Simulation summary

In2AlPSb2 [P3m1], (11-20) surface, 6.5 Å film | DFT (LDA) | EA 4.75 eV
GeSiO4 [Pmn2_1], (100) slab, 4.2 Å film | DFT-PBEsol | EA 6.81 eV
SiGe5C6 [P31m], (10-10) slab, 4.8 Å film | DFT (LDA) | EA 4.86 eV
Sb2SeTe2 [R3m], atomically thin sheet, 1 layer | r2SCAN+D3(BJ) (remark: doubtful) | EA 4.09 eV
lithium thiogallate (LiGaS2), (11-20) thin film, about 8 Å thick (on the ordered crystal's own axes), with Te for the outermost S | PBE0@PBE | EA 3.39 eV
CaHfO2F2 [R3m], (11-20) slab, 7.3 Å film | HSE06@PBE | EA 1.01 eV
β-gallium selenide [P6_3/mmc], atomically thin sheet, 4 layers | PBE+D4 | EA 4.04 eV; vs expt.: GaSe (phase not stated): electron affinity = 3.35 eV
lithium scandate (LiScO2) [P4_12_12], (001) slab, 8.2 Å film | rSCAN | EA 1.44 eV
CdS [P63/mmc], (10-10) surface, 6.6 Å film | DFT (LDA) | EA 5.01 eV; vs expt.: CdS (P63mc): electron affinity = 4.5 eV
BiSbSe2Te [R3m], sheet, 3 layers | r2SCAN+D3(BJ) (remark: doubtful) | EA 4.73 eV
Sc4SeTe5 [Cm], atomically thin sheet, 2 layers | DFT (LDA) | EA 5.26 eV
WRe2S3Se3, sheet | DFT-HSE06 (remark: doubtful) | EA 4.15 eV